First-principles data

Co5Al4Ge (P4/mmm) | DFT (r2SCAN) | K0 184 GPa
tetragonal Ag₂AuIn (P4/mmm) | DFT (r2SCAN) | K0 101 GPa
tetragonal Sr₄La₂AlInO₂ (I4/mmm) | hybrid DFT (HSE06) | K0 52 GPa
rhombohedral Mg₄Zn₂In (R-3m) | PET-MAD-S 1.6 (machine-learned potential) | K0 44 GPa
Li2TlBiI4Br2 (P1) | MACE-MPA-0+D3(BJ) (machine-learned potential) | K0 14 GPa
orthorhombic Pt₂CuAl (Pmmm) | DFT (PBEsol) | K0 221 GPa
orthorhombic NbTaCr (Imma) | MACE-MPA-0 (machine-learned potential) | K0 202 GPa
tetragonal Cs₃AuCl₂ (I4/mmm) | MACE-MPA-0 (machine-learned potential) | K0 11 GPa
WRuN2 (P3m1) | DFT (PBEsol) | K0 293 GPa
tetragonal ScRhIn₅ (P4/mmm) | PET-OMAD-S (machine-learned potential) | K0 80 GPa
cubic Bi₂Pd (Fm-3m) | PET-OMAD-S (machine-learned potential) | K0 77 GPa
trigonal Pd₃Cu₂Ag (P-3m1) | hybrid DFT (HSE06) | K0 138 GPa